According to r²SCAN, orthorhombic CoNi<sub>8</sub> (space group Cmcm, orthorhombic) has a density ρ of 9.18 g/cc, an E<sub>compound</sub> − E<sub>competing</sub> phases of 43 meV atom⁻¹, a cohesive energy (E<sub>coh</sub>) of 4.62 eV atom⁻¹ and a total density of states (TDOS) at E<sub>F</sub> of 1.10 per eV per atom.